Computed values

compound	space group	system	method	result
ordered HgTe0.2S0.8	P3m1	neutral Va_S center, 1b site (1/3, 2/3, 0.98), S-rich conditions	r²SCAN+rVV10	unrelaxed defect formation energy 2.70 eV
TaIr	Pmma	neutral Va_Ir center, iridium-rich environment, lattice site 2f at (x, y, z) = (0.25, 0.5, 0.54)	r2SCAN meta-GGA	unrelaxed defect formation energy 3.76 eV; total magnetic moment change ΔM 0.0 Bohr magnetons
LaAuIn	P-62m	neutral Au vacancy, site 2d at 1/3 2/3 0.5, Au-rich	r2SCAN meta-GGA	unrelaxed defect formation energy 2.04 eV
lanthanum zirconate pyrochlore	-	neutral Va_O center, 48f site at (0.42, 0.12, 0.12), O-rich conditions	r2SCAN meta-GGA	unrelaxed defect formation energy 6.93 eV; total magnetic moment change ΔM 0.0 Bohr magnetons